Simulation summary

According to OFR2, rhombohedral intermetallic WPd$_{2}$Au (R$\bar{3}$m) (remark: doubtful: it includes the strain energy of another functional's geometry) has a formation energy of -0.02 eV/atom.
At the HSE06 level, trigonal intermetallic Zr$_{2}$Pd$_{4}$ZnGa (P$\bar{3}$m1) (1 + 1 superlattice) (remark: doubtful: it includes the strain energy of another functional's geometry) shows a formation energy of -0.84 eV/atom.
At the TPSS level, tetragonal intermetallic Pt$_{4}$CuAuIn$_{2}$ (P4/mmm) (1 + 1 superlattice) (remark: doubtful: it includes the strain energy of another functional's geometry) shows a formation energy of -0.35 eV/atom.
According to PBEsol, hexagonal GdH$_{3}$ (gadolinium trihydride) (P6$_{3}$/mmc) has a formation energy of -0.66 eV/atom.